Simulation summary

| crystal | space group | system | method | remark | result | expt. |
|---|---|---|---|---|---|---|
| AlAgAu₂ | No. 123 | - | SevenNet-l3i5 (machine-learned potential) | doubtful: it relaxed to a cell whose proportions differ from the given one's by over 8% | elastic constant C11 121.1 GPa; elastic constant C12 121.0 GPa; elastic constant C13 122.6 GPa; elastic constant C33 158.0 GPa; elastic constant C44 16.36 GPa | - |
| AlCd₂ | No. 65 | - | vdW-DF-C09 | without LO-TO splitting | highest zone-center phonon 207 cm⁻¹ | - |
| Zn₂IrSr | No. 160 | -1.5% biaxial strain in the (0001) plane | HSE12s | - | volume 22.1 Å³ per atom | - |
| Mg5ZrPd3Zn3 | Imm2 | - | DFT (PBEsol) | without LO-TO splitting | highest zone-center phonon 282 cm⁻¹ | - |
| GaInAs₂ | No. 156 | - | HSE06 hybrid DFT | - | theoretical smallest direct gap 0.502 eV | Ga0.5In0.5As (alloy, F-43m): band gap 0.72 eV (polycrystal, 300 K, direct, n = 5e16 to 2.5e18 cm-3, photoconductivity) |
| BaSiClF₅ | No. 107 | - | r2SCAN meta-GGA | - | volume 21.5 Å³ per atom | - |
| AlRhIrTi | No. 119 | - | HSE12 | - | volume 13.9 Å³ per atom | - |
| Cl₃F | No. 36 | at 6 GPa | r2SCAN+D3(BJ) | - | lowest optical phonon at the zone centre (negative if imaginary) -33.66 cm⁻¹ | - |
| SrBaTe₂ | No. 123 | +1% uniaxial strain along [001] | WC | - | energy relative to the unstrained cell 1.121 meV/atom; uniaxial stress, positive in tension 0.874 GPa | - |
| BaGe2O5 | C2/c | - | DD-RSH-CAM | - | theoretical smallest direct gap 5.747 eV | - |
| InZr₄B₂Se | No. 187 | - | SevenNet-0 (machine-learned potential) | - | volume 18.4 Å³ per atom | - |
| downeyite (SeO₂) | - | -1% biaxial strain in the (001) plane | rVV10 | - | lowest optical phonon at the zone centre (negative if imaginary) 18.86 cm⁻¹ | - |
| Ga₂CuPdHf | No. 119 | - | DFT (PBEsol) | doubtful: the cell is unstable against strain in DFT | elastic constant C11 113.0 GPa; elastic constant C12 180.4 GPa; elastic constant C13 129.2 GPa; elastic constant C33 198.0 GPa; elastic constant C44 51.82 GPa | - |
| SnIr₂MnSc₂ | No. 164 | - | MACE-MPA-0 (machine-learned potential) | - | volume 17.1 Å³ per atom | - |
| Lu₅C | No. 166 | - | PET-OMAD-S (machine-learned potential) | - | elastic constant C44 19.85 GPa; Poisson's ratio (Hill average) 0.268; longitudinal speed of sound in a polycrystal 2.977 km/s; transverse speed of sound in a polycrystal 1.677 km/s; elastic Debye temperature 193.9 K | - |
| LaZrN2 | R-3m | - | MS0 | - | density of states within about 0.2 eV of the Fermi level 0.257 states/eV per atom; mean Fermi velocity 7.550 10⁵ m/s | - |
| Ru₂LaSiAs | No. 107 | +1% biaxial strain in the (001) plane, other dimensions held | MS-B86bl | - | density of states within about 0.2 eV of the Fermi level 0.419 states/eV per atom; energy relative to the unstrained cell 4.059 meV/atom; mean in-plane stress, positive in tension 3.635 GPa | - |
| Cu2CrBr6 | R-3 | - | rVV10 | without LO-TO splitting | highest zone-center phonon 251 cm⁻¹ | - |
| SnAg₅ | No. 189 | -1% biaxial strain in the (0001) plane | DFT (PBEsol) | - | lowest optical phonon at the zone centre (negative if imaginary) 64.66 cm⁻¹ | - |
| antiperovskite Mg₃NAs | No. 221 | - | DFT (PBEsol) | - | theoretical smallest direct gap 1.462 eV | - |
| Ga₂ZnSeSTe₂ | No. 1 | - | PET-MAD-S 1.6+D3(BJ) (machine-learned potential) | - | formation energy -0.65 eV per atom | - |
| SnGe | No. 156 | at 3 GPa | DFT (PBEsol) | - | volume 27.3 Å³ per atom | - |
| Ca2BiCl | R-3m | - | HSE06 hybrid DFT | - | volume 31.5 Å³ per atom | - |
| Ga₂AgZr | No. 123 | - | r2SCAN meta-GGA | - | resistivity from phonons at 300 K (in the basal plane) 19.31 μΩ cm; resistivity from phonons at 300 K (along c) 11.97 μΩ cm; electron-phonon coupling constant λ 0.323; electrons' mean free path at 300 K 10.27 nm | - |